crystal, space group, method, unscreened intraband plasma energy [eV], minimum unscreened plasma energy over polarizations [eV], first (lowest) plasmon energy [eV], solar-weighted absorptance of an optically thick sample [%], visible light transmittance of a 10 nm film [%], width of the energy range where the principal components of Re ε differ in sign [eV]
La2YRh4Ga3, P-4m2, DFT-r2SCAN, 2.98, 2.83, 13.18, 45, 22, 0.00